Calculations on an O atom (bonded to 2 In and 1 Ga; 3.99 Å from the defect) at an O vacancy (charge +2; the missing O was bonded to 1 In, 1 Ga and 1 Zn; nearest metals Zn at 2.0 Å, In at 2.3 Å, Ga at 2.9 Å, Zn at 3.2 Å and Ga at 3.3 Å) in low-density amorphous structure of InGaZnO4 at 4.75 grams per cubic centimetre with DFT (r2SCAN) (remark: such values missed their lab check; a learned potential made the glass) yield a ¹⁷O NMR quadrupolar coupling parameter C_Q of 4.49 MHz and an electric-field-gradient (EFG) asymmetry η of 0.43.